Computed values

- silicon, Cr_{i} center, charge +1, spin 5/2, about Td symmetry, nucleus: Cr with 10 Si at 2.47 to 2.76 Å, part of the defect and with the most spin: PBEsol on HSE06 geometries (remark: transition-metal guests' couplings missed their lab check; the orbital term is left out, and may be large) isotropic ⁵³Cr hyperfine coupling a 14.0 MHz, axial ⁵³Cr hyperfine coupling b (A∥ = a + 2b) 0.00 MHz
- bixbyite indium oxide, Cr_{In} center, charge +1, spin 1, on the In site with 6 O at a mean 2.19 Å, about C2 symmetry, nucleus: Cr with 6 O at 1.90 to 2.12 Å, part of the defect and with the most spin: HSE06 hybrid DFT (remark: transition-metal guests' couplings missed their lab check; the orbital term is left out, and may be large) isotropic ⁵³Cr hyperfine coupling a 27.7 MHz, axial ⁵³Cr hyperfine coupling b (A∥ = a + 2b) -7.16 MHz
- IGZO in P2/m, no. 10, Cr_{Ga} center, Ga and Zn ordered in rows, charge +1, spin 1, about Cs symmetry, nucleus: Cr with 5 O at 1.75 to 2.09 Å, part of the defect and with the most spin: DD-PBE0 on HSE06 geometries (remark: transition-metal guests' couplings missed their lab check; the orbital term is left out, and may be large) isotropic ⁵³Cr hyperfine coupling a 26.4 MHz, axial ⁵³Cr hyperfine coupling b (A∥ = a + 2b) -11.9 MHz
- monoclinic HfO2 in P21/c, Cr on Hf's site, charge 0, spin 1, about C1 symmetry, nucleus: Cr with 6 O at 1.80 to 2.28 Å, part of the defect and with the most spin: HSE06 hybrid DFT (remark: transition-metal guests' couplings missed their lab check; the orbital term is left out, and may be large) isotropic ⁵³Cr hyperfine coupling a 29.5 MHz, axial ⁵³Cr hyperfine coupling b (A∥ = a + 2b) -12.6 MHz